Calculated properties

When the Ti-Nb-W-Al compound TiNbWAl9 (space group Fmm2) is calculated with HSEsol, the average volume per atom is 15.1 Å^3/atom.

We ran GGA-PBEsol on the lanthanum gallium selenide LaGaSe2 (space group P2_1) ((001) in-plane biaxial strain of +3%, no out-of-plane cell relaxation) and found that its frequency of the lowest Γ-point optical mode (negative values denote imaginary frequencies) is 41.81 cm^-1.

We ran PET-OMat-S (machine-learned potential) on the Sc-Zn-Sn compound Sc2Zn2Sn (space group Cmmm) and found that its E_form is -0.47 eV/atom.

When Sc3SiO (space group P4/mbm) is calculated with GGA-PBEsol, the average volume per atom is 15.6 Å^3/atom.

We ran HISS on Cu2HgSiSe4 (space group I-42m) and found that its computed VBM–CBM gap is 1.51 eV.

We ran rVV10 on the niobium vanadium oxide NbVO5 (space group Pmn2_1) and found that its average volume per atom is 13.5 Å^3/atom.

When Hf2InN (space group R-3m) is calculated with r²SCAN-L, the average volume per atom is 16.8 Å^3/atom.

We ran r²SCAN on ordered In0.2Ga0.4Al0.4Sb (space group R3m) and found that its E_form is -0.23 eV/atom.

We ran PET-OMAD-S (machine-learned potential) on the aluminum iridium fluoride AlIrF6 (space group R-3) and found that its average volume per atom is 11.6 Å^3/atom.

When the Ru-Al compound RuAl4 (space group P-6m2) is calculated with PBEsol+DMFT, the max. long-lived d moment (PM state) is 0.064 μ_B, the maximum equal-time d-shell moment is 1.431 μ_B and the mass enhancement factor is 1.065.

When the Hf-Zr-Co-Ni compound HfZrCoNi (space group Amm2) is calculated with HSE, the DOS within ~0.2 eV of EF is 0.619 states/eV per atom and the mean carrier speed at the Fermi energy is 3.521 10⁵ m/s.

When Ga5AlAs4Sb2 (space group P3m1) is calculated with CAM-B3LYP, the average volume per atom is 24.7 Å^3/atom.